Simulation summary

SiH<sub>2</sub>F* → SiHF* + H* step on the Si-terminated PtSi(011) slab (axes b < a < c) | rev-vdW-DF2 | Si-H separation at the saddle point for the dissociating bond 1.84 Å | imaginary frequency of the transition state (magnitude, rigid slab) 40 cm-1 | q<sub>ads</sub>(TS), net Bader charge -0.02 e | ZPE(TS) − ZPE(reactant state) -0.05 eV
Br* + Si<sub>2</sub>H<sub>6</sub>* → HBr* + SiH<sub>3</sub>SiH<sub>2</sub>* on Si-terminated C54-structured TiSi<sub>2</sub>(111) | rev-vdW-DF2 | Si-H separation at the saddle point for the dissociating bond 2.30 Å | hydrogen-bromine distance in the activated complex (bond being formed) 1.60 Å | imaginary frequency of the transition state (magnitude, rigid slab) 77 cm-1 | q<sub>ads</sub>(TS), net Bader charge -0.32 e | ZPE(TS) − ZPE(reactant state) -0.08 eV
reaction between surface-bound SiH<sub>4</sub> and one fluorine adatom that leaves SiH<sub>3</sub> and HF adsorbed on the Si-terminated (10-11) face of hexagonal MoSi<sub>2</sub> | rev-vdW-DF2 | Si-H separation at the saddle point for the dissociating bond 1.94 Å | hydrogen-fluorine distance in the activated complex (bond being formed) 1.16 Å | imaginary frequency of the transition state (magnitude, rigid slab) 672 cm-1 | q<sub>ads</sub>(TS), net Bader charge -0.36 e | ZPE(TS) − ZPE(reactant state) -0.09 eV
the reaction SiHF2* → SiF2* + H* on Ni/Si-terminated NiSi(111) | rev-vdW-DF2 | Si-H separation at the saddle point for the dissociating bond 1.93 Å | imaginary frequency of the transition state (magnitude, rigid slab) 145 cm-1 | q<sub>ads</sub>(TS), net Bader charge -0.43 e | ZPE(TS) − ZPE(reactant state) -0.08 eV
dissociation of adsorbed SiHI into SiI* and H* on Si-terminated CoSi<sub>2</sub>(111) | rev-vdW-DF2 | Si-H separation at the saddle point for the dissociating bond 2.26 Å | imaginary frequency of the transition state (magnitude, rigid slab) 187 cm-1 | q<sub>ads</sub>(TS), net Bader charge -0.48 e | ZPE(TS) − ZPE(reactant state) -0.07 eV
dissociation of adsorbed SiH<sub>3</sub>CH<sub>2</sub>CHCH<sub>2</sub> into SiH<sub>2</sub>CH<sub>2</sub>CHCH<sub>2</sub>* and H* on Si-terminated NiSi<sub>2</sub>(111) | rev-vdW-DF2 | Si-H separation at the saddle point for the dissociating bond 1.82 Å | imaginary frequency of the transition state (magnitude, rigid slab) 635 cm-1 | q<sub>ads</sub>(TS), net Bader charge -1.37 e | ZPE(TS) − ZPE(reactant state) -0.08 eV
SiHCl<sub>2</sub>* → SiCl<sub>2</sub>* + H* step on the Si-terminated IrSi(011) slab (axes b < a < c) | rev-vdW-DF2 (remark: a lower path, on which other bonds change too, may exist) | Si-H separation at the saddle point for the dissociating bond 3.04 Å | imaginary frequency of the transition state (magnitude, rigid slab) 714 cm-1 | q<sub>ads</sub>(TS), net Bader charge 0.11 e | ZPE(TS) − ZPE(reactant state) -0.03 eV
Si<sub>2</sub>H<sub>6</sub>(a) → SiH<sub>3</sub>SiH<sub>2</sub>(a) + H(a) on the Rh(111) surface with a preadsorbed chlorine density of 6.0 atoms/nm², supercell area of 1.01 nm² | rev-vdW-DF2 (remark: the saddle has no imaginary mode on a rigid slab; the saddle is mainly another motion than the bond's breaking) | Si-H separation at the saddle point for the dissociating bond 1.50 Å | q<sub>ads</sub>(TS), net Bader charge 0.02 e | ZPE(TS) − ZPE(reactant state) 0.00 eV